Computed values

DFT (r2SCAN) gives Si3CO8 [No. 5] a Voigt–Reuss–Hill shear modulus of 26.57 GPa, a Hill-averaged Young's modulus of 69.98 GPa, a νH of 0.317, an aggregate compressional wave velocity VP of 6.682 km s⁻¹ and a polycrystalline shear wave velocity of 3.460 km s⁻¹.

optB88-vdW gives LaAgGa2Al [Imm2] (remark: doubtful: it includes the strain energy of another functional's geometry) a ΔHf of -0.47 eV atom⁻¹.